DFT results

Task: estimate the rev-vdW-DF2 result for CH2N(ads) on Cu(111).
Answer: shortest N–Cu bond length between adsorbate and surface 1.94 angstrom, carbon–hydrogen bond length in the adsorbate 1.10 angstrom and carbon–nitrogen bond length in the adsorbate 1.29 angstrom

Q: What does optB88-vdW//rev-vdW-DF2 give for the reaction Ru(tmm)(CO)3* → Ru(CO)3* + tmm* on Ru(0001) precovered with 7.5 NH per nm² (1.59 nm² cell, tmm: trimethylenemethane) (remark: the same calculation in rev-vdW-DF2 missed its lab check on clean surfaces' barriers; the barrier may be too high, as the path starts above the reactants' lowest state; DFT didn't follow the whole path)?
A: The activation barrier relative to the adsorbed reactant is 1.52 eV and the ETS relative to the gas-phase reactant is -0.87 eV.